Crystal & Space group & Case & experimental value & Functional & Remark & Result \\
\hline
GeSb$_2$SeTe$_3$ & - & neutral Ge monovacancy in a sheet, relative to the pure elements, supercell of 28 atoms & - & MACE-MPA-0 (machine-learned potential) & - & formation energy E$_f$ 1.0 eV \\
ordered Hg$_{0.5}$Zn$_{0.5}$S & P6$_3$mc & (10$\bar{1}$0) surface, 3.4 Å thick & - & PET-OMat-S (machine-learned potential) & - & surface energy σ 0.2 J/m^2 \\
cubic antiperovskite Ca$_3$GeO & - & - & - & SevenNet-0 (machine-learned potential) & - & Hill-averaged shear modulus G$_H$ 32.97 GPa; Young's modulus (Voigt–Reuss–Hill average) 83.23 GPa; elastic constant C$_{11}$ 101.7 GPa; elastic constant C$_{12}$ 36.58 GPa; elastic constant C$_{44}$ 33.24 GPa; Poisson's ratio ν$_H$ in the Hill approximation 0.262 \\
RuBr$_3$ & P6$_3$/mcm & S atom occupying a Br lattice site, 1 out of 18 & - & optB88-vdW & - & D(E) averaged from about 0.4 eV below to about 0.4 eV above E$_F$ 0.664 states/eV per atom \\
SnSSe & C2/m & sheet, 3 layers & - & PBEsol+D3 & - & electron affinity 5.3 eV \\
NiAsSe & P2$_1$3 & P atom occupying a Se lattice site, 1 out of 8 & - & MACE-MPA-0 (machine-learned potential) & - & ΔE$_{sub}$ 0.1 eV \\
BN & P$\bar{6}$m2 & neutral B monovacancy (site 1 of 2), 36-site supercell & - & rev-vdW-DF2 & doubtful: the moment doesn't fit the electron count, so bands are partly filled on this k-mesh & total spin moment per cell 0.775 μ_B; largest on-site spin moment 0.150 μ_B \\
α-ZrSi & - & - & formation enthalpy -37 kcal/mol (FeB type, 298 K) & PET-OMAD-S (machine-learned potential) & - & formation energy per atom -1.0 eV atom⁻¹ \\